PBEsol ΔSCF on r²SCAN+rVV10 geometries predicts that a Hf atom (bonded to 10 C and 2 Cl, and to 2 Co of the surface) of intact adsorbed HfCp2Cl2 on bare Co(0001) (coverage 1.19 per nm²) (remark: not checked against measurements; less sure for a transition metal in a compound) has a core-level Hf 4f7/2 binding-energy shift (relative to Hf bonded to 2 Cl and 10 C in gaseous HfCp2Cl2, after adding the adsorbate-free surface's work function) of -0.66 eV.
r²SCAN+rVV10 gives rocksalt Al₀.₆₇Sc₀.₃₃N co-doped with 4.17% Zn on the cation sublattice and 4.17% O on the anion sublattice (stress-free, Al₃₀Sc₁₆Zn₂N₄₆O₂ SQS supercell, one configuration) a mean Al charge state from Bader partitioning, positive for electron loss of 2.52 e, a mean Sc charge state from Bader partitioning, positive for electron loss of 1.90 e, a mean Zn charge state from Bader partitioning, positive for electron loss of 1.16 e, a mean N charge state from Bader partitioning, positive for electron loss of -2.29 e and a mean O charge state from Bader partitioning, positive for electron loss of -1.61 e.